Q: What does HSEsol give for RuAl2 (Fddd)?
A: The calculated minimum vertical band gap is 1.769 eV.

Task: estimate the DFT-PBEsol result for cubic K2NaP (F-43m, no. 216).
Answer: calculated minimum vertical band gap 0.975 eV